Crystal & System & Functional & Remark & Result \\
\hline
Ruddlesden-Popper-type Ca$_4$Hf$_3$O$_{10}$ & fully relaxed, space group P21/c, axes of the ideal Ruddlesden-Popper cell with a ≤ b & PBEsol on r2SCAN+rVV10 geometries & not checked against measurements; the Ruddlesden-Popper cell can't hold tilts that may lower it & average Born effective charge of Ca along the a axis 2.37 e; average Born dynamical charge of Ca along b 2.37 e; mean cc component of the Born effective charge tensor of Ca 2.47 e; average Born effective charge of Hf along the a axis 5.57 e; average Born dynamical charge of Hf along b 5.57 e; mean cc component of the Born effective charge tensor of Hf 5.23 e \\
Ruddlesden-Popper-type Ca$_4$Ti$_3$O$_{10}$ & fully relaxed, space group P21/c, axes of the ideal Ruddlesden-Popper cell with a ≤ b & PBEsol on r2SCAN+rVV10 geometries & not checked against measurements; the Ruddlesden-Popper cell can't hold tilts that may lower it & average Born effective charge of Ca along the a axis 2.39 e; average Born dynamical charge of Ca along b 2.39 e; mean cc component of the Born effective charge tensor of Ca 2.59 e; average Born effective charge of Ti along the a axis 6.82 e; average Born dynamical charge of Ti along b 6.82 e; mean cc component of the Born effective charge tensor of Ti 6.09 e \\
perovskite CaTiO$_3$ with 1 substitutional Ca_Ti and 1 V_O in 8 formula units & most favorable arrangement found, cell and ions relaxed, space group P1, referred to pseudo-cubic axes a ≤ b ≤ c & PBEsol on r2SCAN+rVV10 geometries & not checked against measurements & average Born effective charge of Ca along the a axis 2.48 e; average Born dynamical charge of Ca along b 2.52 e; mean cc component of the Born effective charge tensor of Ca 2.48 e; average Born effective charge of Ti along the a axis 6.12 e; average Born dynamical charge of Ti along b 5.68 e; mean cc component of the Born effective charge tensor of Ti 6.01 e \\
CaHfO$_3$ perovskite & (110)-oriented film under -2% biaxial strain, Pnma phase, pseudocubic axes with a ≤ b & PBEsol on r2SCAN+rVV10 geometries & not checked against measurements & average Born effective charge of Ca along the a axis 2.45 e; average Born dynamical charge of Ca along b 2.45 e; mean cc component of the Born effective charge tensor of Ca 2.34 e; average Born effective charge of Hf along the a axis 5.62 e; average Born dynamical charge of Hf along b 5.62 e; mean cc component of the Born effective charge tensor of Hf 5.57 e \\
CaZrO$_3$ perovskite & (110)-oriented film under -2% biaxial strain, Pnma phase, pseudocubic axes with a ≤ b & PBEsol on r2SCAN+rVV10 geometries & not checked against measurements & average Born effective charge of Ca along the a axis 2.45 e; average Born dynamical charge of Ca along b 2.45 e; mean cc component of the Born effective charge tensor of Ca 2.33 e; average Born effective charge of Zr along the a axis 5.83 e; average Born dynamical charge of Zr along b 5.83 e; mean cc component of the Born effective charge tensor of Zr 5.76 e \\
perovskite CaTiO$_3$ with 2 substitutional Al_Ti and 1 V_O in 8 formula units & most favorable arrangement found, cell and ions relaxed, space group P1, referred to pseudo-cubic axes a ≤ b ≤ c & PBEsol on r2SCAN+rVV10 geometries & not checked against measurements & average Born effective charge of Ca along the a axis 2.39 e; average Born dynamical charge of Ca along b 2.42 e; mean cc component of the Born effective charge tensor of Ca 2.53 e; average Born effective charge of Ti along the a axis 6.37 e; average Born dynamical charge of Ti along b 6.37 e; mean cc component of the Born effective charge tensor of Ti 6.92 e \\
perovskite CaTiO3 with 1 Si for Ti in 8 formula units & stress-free, space group P-1, pseudocubic axes a ≤ b ≤ c & PBEsol on r2SCAN+rVV10 geometries & not checked against measurements & average Born effective charge of Ca along the a axis 2.44 e; average Born dynamical charge of Ca along b 2.47 e; mean cc component of the Born effective charge tensor of Ca 2.47 e; average Born effective charge of Ti along the a axis 6.85 e; average Born dynamical charge of Ti along b 6.82 e; mean cc component of the Born effective charge tensor of Ti 6.81 e \\
CaTiO$_3$ perovskite & (001) film, -2% epitaxial strain, Pm phase, pseudocubic setting a ≤ b & PBEsol on r2SCAN+rVV10 geometries & not checked against measurements & average Born effective charge of Ca along the a axis 2.43 e; average Born dynamical charge of Ca along b 2.40 e; mean cc component of the Born effective charge tensor of Ca 2.50 e; average Born effective charge of Ti along the a axis 6.93 e; average Born dynamical charge of Ti along b 6.96 e; mean cc component of the Born effective charge tensor of Ti 6.18 e \\
perovskite CaTiO$_3$ with 2 N substituting for O and 1 O vacancy per 8 formula units & most favorable arrangement found, cell and ions relaxed, space group P1, referred to pseudo-cubic axes a ≤ b ≤ c & PBEsol on r2SCAN+rVV10 geometries & not checked against measurements & average Born effective charge of Ca along the a axis 2.42 e; average Born dynamical charge of Ca along b 2.39 e; mean cc component of the Born effective charge tensor of Ca 2.53 e; average Born effective charge of Ti along the a axis 6.44 e; average Born dynamical charge of Ti along b 6.59 e; mean cc component of the Born effective charge tensor of Ti 6.02 e \\
perovskite (CaTiO$_3$)_8 cell with Y occupying 1 and Ta occupying 1 of the Ti positions & most favorable arrangement found, cell and ions relaxed, space group P1, referred to pseudo-cubic axes a ≤ b ≤ c & PBEsol on r2SCAN+rVV10 geometries & not checked against measurements & average Born effective charge of Ca along the a axis 2.46 e; average Born dynamical charge of Ca along b 2.44 e; mean cc component of the Born effective charge tensor of Ca 2.44 e; average Born effective charge of Ti along the a axis 6.29 e; average Born dynamical charge of Ti along b 6.30 e; mean cc component of the Born effective charge tensor of Ti 6.10 e \\
CaTiO$_3$ (perovskite, 8 f.u. cell, 3 La in place of Ca, 3 Al in place of Ti) & one SQS supercell relaxed to zero stress, P1 symmetry, pseudocubic a ≤ b ≤ c & PBEsol on r2SCAN+rVV10 geometries & not checked against measurements & average Born effective charge of Ca along the a axis 2.55 e; average Born dynamical charge of Ca along b 2.52 e; mean cc component of the Born effective charge tensor of Ca 2.72 e; average Born effective charge of La along the a axis 4.16 e; average Born dynamical charge of La along b 4.35 e; mean cc component of the Born effective charge tensor of La 4.03 e \\
perovskite CaTiO$_3$ with 3 Ti replaced by Sn in a supercell of 8 formula units & one SQS supercell relaxed to zero stress, P1 symmetry, pseudocubic a ≤ b ≤ c & PBEsol on r2SCAN+rVV10 geometries & not checked against measurements & average Born effective charge of Ca along the a axis 2.40 e; average Born dynamical charge of Ca along b 2.45 e; mean cc component of the Born effective charge tensor of Ca 2.47 e; average Born effective charge of Sn along the a axis 4.42 e; average Born dynamical charge of Sn along b 4.47 e; mean cc component of the Born effective charge tensor of Sn 5.07 e \\